Calculated properties

IrAl6Si2 (P-62m) by r²SCAN -> formation energy -0.27 eV per atom
Ti3MoRuCo (P4mm) by r²SCAN -> lattice constant a 3.062 Å, lattice constant c 9.190 Å
Mg5CdS6, (010)-oriented film, ≈11-Å-thick layer, film plane {110} in the underlying cubic frame by HSE12s -> computed smallest direct gap 2.419 eV
WPt2 (Immm) by r²SCAN -> density of states within about 0.4 eV of the Fermi level 0.500 states/eV per atom
Sc3Hf5P8 (R-3m) by GGA-PBEsol -> density of states within about 0.4 eV of the Fermi level 0.345 states/eV per atom, shear modulus (Hill average) 80.24 GPa, Young's modulus (Hill average) 200.7 GPa, elastic constant C11 235.6 GPa, elastic constant C12 67.91 GPa, elastic constant C13 98.40 GPa
CsRbLa2O4 (P-6m2) by HSEsol -> computed band gap 4.35 eV
Sr6IrPt (P-31c), neutral Sr vacancy, 32-atom cell by r²SCAN -> mean outward shift of the defect site's first shell of neighbours 0.189 Å, largest shift of a host atom 0.399 Å
Sc8Pt4Cu2ZnCd (P2/m) by r2SCAN+SOC -> density of states within about 0.4 eV of the Fermi level 0.565 states/eV per atom, energy of mixing from Sc4Pt2CuZn and Sc4Pt2CuCd in the R-3m structure 1.227 meV/atom
Pb2SnS3, (100) film, about 8 Å thick ({110} on the underlying cubic axes), with Hg for the outermost Pb by HSE -> electron affinity 4.49 eV
BaAg2Zn2 (I4/mmm), (100) surface plane, t_film = 7.1 Å by HSE (remark: doubtful: it includes the strain energy of another functional's geometry) -> surface energy 0.61 J/m²
La3MoO6 (R-3), point defect H_{i}⁰, 40 atoms per supercell by GGA-PBEsol (remark: not the ground state) -> largest spin moment on one atom 1.875 μB
InAl3P2SbAs (Cm) by rSCAN (remark: doubtful: it includes the strain energy of another functional's geometry) -> energy of mixing from InAl3P2As2 and InAl3P2Sb2 in the Cm structure 0.509 meV/atom